Simulation summary

crystal & symmetry & case & functional & remark & result \\
\hline
Pt$_4$S$_3$Se$_4$Te & P1 & substitutional As on the S site (As$_{S}$) (site 2 of 3), substituted fraction x = 1/6 & r2SCAN+D3(BJ) & - & calculated gap between filled and empty levels 0.000 eV \\
MgBi$_2$O$_6$ & P4$_2$/mnm & substitutional Mo on the Mg site (Mo$_{Mg}$), substituted fraction x = 1/4 & mBEEF & - & calculated gap between filled and empty levels 0.000 eV \\
6H-ZnS & P63mc & Sb substituting for Zn (site 2 of 3), 1 in 18 & r2SCAN+rVV10 & - & calculated gap between filled and empty levels 0.898 eV \\
SrRh2P2 & P3221 & neutral Rh vacancy (site 1 of 2), 30-atom cell & r2SCAN+D3(BJ)-ATM & - & calculated gap between filled and empty levels 0.000 eV \\
LaAuBi & P6$_3$/mmc & - & hybrid DFT (HSE06) & - & calculated gap between filled and empty levels 0.000 eV \\
HfZr$_2$SnS$_8$ & P3m1 & substitutional Br on the S site (Br$_{S}$) (site 1 of 8), substituted fraction x = 1/24 & PBE0 & - & calculated gap between filled and empty levels 0.000 eV \\
2H-MoTe$_2$ & P6$_3$/mmc & substitutional Ca on the Mo site (Ca$_{Mo}$), substituted fraction x = 1/8 & DD-PBE0 & doubtful: the moment doesn't fit the electron count, so bands are partly filled on this k-mesh & calculated gap between filled and empty levels 0.000 eV; net spin moment of the cell 1.5 μB; largest spin moment on one atom 0.268 μB \\
CdHgSSe & Pmn21 & - & BLYP & - & calculated gap between filled and empty levels 0.167 eV \\
Ga$_8$P$_3$As$_2$Sb$_3$ & P3m1 & neutral P interstitial (P$_{i}$), 48-atom host supercell & DFT-PBEsol & - & calculated gap between filled and empty levels 0.000 eV \\
chalcopyrite CdGeAs$_2$ & - & substitutional Cu on the Cd site (Cu$_{Cd}$), dopant: Cu, 25% & DFT (LDA) & - & calculated gap between filled and empty levels 0.000 eV \\
ordered Ge$_{0.125}$Si$_{0.875}$ & C2/m & substitutional Sb on the Ge site (Sb$_{Ge}$), substituted fraction x = 1/6 & MS1 & - & calculated gap between filled and empty levels 0.000 eV \\
K$_2$FeO$_6$I & Fm$\bar{3}$m & neutral Fe-on-I antisite (Fe$_{I}$), 40-atom host supercell & vdW-DF-cx & not the ground state & calculated gap between filled and empty levels 0.000 eV \\
Al$_5$P$_3$AsSb & R3m & substitutional Ge on the P site (Ge$_{P}$) (site 2 of 3), substituted fraction x = 1/12 & hybrid DFT (HSE06) & - & calculated gap between filled and empty levels 0.000 eV \\
CdSnPSb & I2$_1$2$_1$2$_1$ & - & DFT (r2SCAN) & - & calculated gap between filled and empty levels 0.063 eV \\
Zr$_3$Ge$_2$SiN$_8$ & Imm2 & substitutional Nb on the Zr site (Nb$_{Zr}$) (6-fold site), substituted fraction x = 1/6 & HSE03 & - & calculated gap between filled and empty levels 0.974 eV; net spin moment of the cell 1 μB; largest spin moment on one atom 0.274 μB \\
GaBiO$_4$ & Cmmm & - & DFT (r2SCAN) & doubtful: the k-points may have missed a band edge, or a crossing of bands & calculated gap between filled and empty levels 0.119 eV \\
InAlAsSb & P3m1 & neutral In-on-As antisite (In$_{As}$), 36-atom host supercell & optB88-vdW & - & calculated gap between filled and empty levels 0.000 eV \\
Mg2SiO4 & Fd-3m & Sb substituting for Mg, 1 in 16 & r2SCANh & - & calculated gap between filled and empty levels 1.921 eV; net spin moment of the cell 1 μB; largest spin moment on one atom 0.193 μB \\
SrZrPdTe$_3$ & P2$_1$/m & substitutional Fe on the Pd site (Fe$_{Pd}$), substituted fraction x = 1/4 & PBE0 & doubtful: the moment doesn't fit the electron count, so bands are partly filled on this k-mesh & calculated gap between filled and empty levels 0.000 eV; net spin moment of the cell 3 μB; largest spin moment on one atom 3.113 μB \\
Hf$_2$ZrTiSe$_8$ & P3m1 & neutral F interstitial (F$_{i}$), 36-atom host supercell & r2SCAN+D3(BJ) & - & calculated gap between filled and empty levels 0.000 eV \\
In$_6$P$_3$AsSb$_2$ & Pm & substitutional Se on the P site (Se$_{P}$) (site 2 of 3), substituted fraction x = 1/6 & hybrid DFT (HSE06) & - & calculated gap between filled and empty levels 0.000 eV \\
ScInS3 & Cc & P substituting for S (next to 2 In and 1 Sc), 1 in 18 & HSE06+D3(BJ) & - & calculated gap between filled and empty levels 1.160 eV; net spin moment of the cell 1 μB; largest spin moment on one atom 0.464 μB \\
Cu$_2$CdSiS$_4$ & Pmn2$_1$ & substitutional Bi on the S site (Bi$_{S}$) (site 1 of 3), substituted fraction x = 1/16 & hybrid DFT (HSE06) & - & calculated gap between filled and empty levels 0.776 eV; net spin moment of the cell 1 μB; largest spin moment on one atom 0.227 μB \\
RbSnBi & P6$_3$mc & substitutional Ca on the Rb site (Ca$_{Rb}$), substituted fraction x = 1/8 & DFT (r2SCAN) & - & calculated gap between filled and empty levels 0.000 eV \\